First-principles data

LAK on r2SCAN geometries run on amorphous InGaZnO4 (a-InGaZnO4), O atom (bonded to 2 In and 1 Zn; 3.31 Å from the defect) at an O vacancy (charge 0; the missing O was bonded to 2 In and 1 Ga; nearest metals In at 1.4 Å, Ga at 1.7 Å, In at 2.2 Å, Ga at 3.7 Å and Ga at 3.7 Å) (remark: such values missed their lab check; a learned potential made the glass) finished: quadrupole coupling C_Q of ¹⁷O = 4.55 MHz
r2SCAN on r2SCAN+rVV10 geometries run on 4H-SiC(0001) surface with one OH bonded to each topmost Si atom, N atom (in C5H9N2, which has no bond to the surface; bonded to 3 C; one of 2 alike) of reacted 1,3-dimethylimidazol-2-ylidene (turned into C5H9N2 (with H from the slab, with no bond to the surface)), adsorbed at a surface density of 1.02 × 10¹⁴ per cm² (remark: an idealized termination; other products may be lower; less sure, as electrons probably drifted into a level that the hole pulls down) finished: Bader charge of N (with the core hole, counting its charge) = -1.21 e, adsorbate's gain of Bader electrons with the core hole (which overstates the charge transfer) = 0.12
r2SCAN run on amorphous In-Ga-Zn oxide (In:Ga:Zn = 10:1:1), O atom (bonded to 3 In and 1 Zn; 3.14 Å from the defect) at interstitial H (charge +1; as a hydroxyl; nearest metals In at 2.5 Å, In at 2.6 Å, Zn at 2.8 Å, In at 3.1 Å and Ga at 3.3 Å) (remark: not checked against measurements; a learned potential made the glass; without the cell's charged background, about 0.2 eV higher per unit of positive charge; with the core hole its sign may differ) finished: initial-state O 1s binding-energy shift (relative to its element's mean in the defect-free film) = 0.48 eV, initial-state O 1s binding-energy shift (relative to the same atom without the defect) = 0.11 eV
r2SCAN run on copper (Fm-3m), B in an interstitial site at the intrinsic (111) stacking fault finished: Bader charge of B (on the lowest site in the fault) = -0.25 e, distance from B to its nearest atom (on the lowest site in the fault) = 1.943 Å, Bader charge of B (far from the fault) = -0.25 e, distance from B to its nearest atom (far from the fault) = 1.94 Å, relaxation volume (far from the fault) = 10.3 Å³
LAK on r2SCAN geometries run on a-InZnO (In:Zn = 1:5), Zn atom (bonded to 4 O at 1.96 to 2.10 Å), quenched sample no. 1, free of defects (remark: such values missed their lab check; a learned potential made the glass) finished: quadrupole coupling C_Q of ⁶⁷Zn = 20.9 MHz
transition-state theory on r2SCAN+rVV10 run on one Se atom on free-standing monolayer h-BN with a divacancy (remark: not checked against measurements; bonds of the sheet break open; only between two bound sites, not for getting free; leaving the opening costs more; rough, by a factor of ten or more; no tunnelling) finished: log10 of the rate of crossing the barrier through the sheet in s⁻¹ (from where it lands, 25 °C) = 6.1, log10 of the prefactor for crossing the barrier through the sheet in s⁻¹ (from where it lands, 25 °C) = 12.5, log10 of the rate of crossing the barrier through the sheet in s⁻¹ (from where it lands, 400 °C) = 9.7, log10 of the prefactor for crossing the barrier through the sheet in s⁻¹ (from where it lands, 400 °C) = 12.5
rev-vdW-DF2 run on Ge(100)-(2×1) surface made up of H–Ge–Ge–OH dimers with all OH groups on one side of the row, band of the O-H stretch of weakly hydrogen-bonded OH bonded to Ge (2 modes per cell) at the reacting site after the step O-H* + SiMe3(NMe2) → O-SiMe3* + HNMe2, A_cell = 1.3 nm² (remark: the product may have lower forms) finished: mean length of the stretching bonds = 0.983 Å
HSE06-D3(BJ)//r2SCAN+rVV10 run on Cl-covered Si(001)-2×1, reaction GeCl2(g) + Cl* → GeCl3* (insertion in a surface bond) at a surface Ge atom next to Si, 2.36 nm² cell (remark: its k-points omit Γ, so the gap may be too wide) finished: calculated gap of the thin slab with its surface states (before the step) = 2.29 eV, highest occupied level of the slab (before the step, relative to vacuum) = -6.72 eV, lowest unoccupied level of the slab (before the step, relative to vacuum) = -4.42 eV, calculated gap of the thin slab with its surface states (at the transition state) = 2.02 eV, calculated gap of the thin slab with its surface states (with the products adsorbed) = 2.30 eV
PBE0-D3(BJ)//ωB97X-D3(BJ) run on gas-phase dissociative ionization e⁻ + Ru(EtCp)(CO) → Ru(EtCp)⁺ + CO + 2 e⁻ (remark: not checked against measurements) finished: thermochemical threshold energy at 0 K = 8.07 eV
r2SCAN-D4/SMD//B3LYP-D4 run on the aqueous oxidation of the Si-Si bond of Si(SiH3)(NH2)(OH)-SiH3 (a cluster model of silicon with nitrogen) by H2O2, 3 further explicit waters, etchant at 1 mol/L, multistep oxidation (remark: this method missed its lab check) finished: Gibbs energy of the reactant complex relative to the separated reactants (25 °C) = 19.1 kJ/mol, Gibbs energy of the first transition state relative to the separated reactants (Si-O forms and 4 H transfers, 25 °C) = 38.6 kJ/mol, Gibbs energy of the intermediate relative to the separated reactants (adduct, 25 °C) = -17.5 kJ/mol, Gibbs energy of the second transition state relative to the separated reactants (Si-O forms, Si-Si breaks, O-O breaks and H transfer, 25 °C) = -2.3 kJ/mol, Gibbs energy of the product complex relative to the separated reactants (25 °C) = -535.4 kJ/mol
ωB97M-V/SMD//B3LYP-D4 with no outer waters run on [PtCl2(OH)2(H2O)2](aq), six-coordinate octahedral, total spin 0 finished: intrinsic atomic orbital charge on Pt = 1.53 e, mean intrinsic atomic orbital charge per Cl ligand = -0.51 e, mean intrinsic atomic orbital charge per hydroxide ligand = -0.46 e, mean intrinsic atomic orbital charge per water ligand = 0.20 e, intrinsic atomic orbital charge on the most positive H = 0.448 e
r2SCAN run on amorphous In-Zn oxide (In:Zn = 1:3), O atom (bonded to 2 In and 2 Zn; 3.20 Å from the defect) at an O vacancy (charge 0; the missing O was bonded to 1 In and 3 Zn; nearest metals Zn at 1.7 Å, In at 1.9 Å, Zn at 2.1 Å, Zn at 2.4 Å and Zn at 3.2 Å) (remark: not checked against measurements; a learned potential made the glass; it may ionize in a larger cell; with the core hole its sign may differ) finished: initial-state O 1s binding-energy shift (relative to its element's mean in the defect-free film) = -0.28 eV, initial-state O 1s binding-energy shift (relative to the same atom without the defect) = -0.14 eV